unsupported (011) nanosheet comprising 8 cationic layers of antipolar Pbca-Hf₀.₅Zr₀.₅O₂, indexed on a 10.0 × 5.2 × 5.1 Å cell, Hf and Zr in alternate planes, with 6 H2O taken up on each face per 73 Å² cell
functional: r2SCAN on r2SCAN+rVV10 geometries
remark: the same calculation in r2SCAN+rVV10 missed its lab check
surface energy (mean of both faces, relative to the crystal and free H2O at 0 K): -0.17 J/m2
energy change from the bare film (per H2O taken up, negative if favorable): -1.500 eV